Calculated properties

crystal	symmetry	theory	volume per atom [Å³/atom]
SbTcW	F$\bar{4}$3m	optB86b-vdW	19.1
Cl$_{4}$InK	Cmcm	r2SCAN	33.4
O$_{3}$SnTeTi	R$\bar{3}$	r2SCAN	21.7
MgRu$_{2}$Si	Fm$\bar{3}$m	r2SCAN	13.2
Ca2PtTiO6	P21/c	r2SCAN	11.3
BeCN$_{2}$	Cc	r2SCAN+rVV10	8.9
Al$_{3}$Li$_{2}$Ni	P$\bar{3}$m1	r2SCAN	13.0
Pb(NO3)F	Amm2	r2SCAN+rVV10	13.8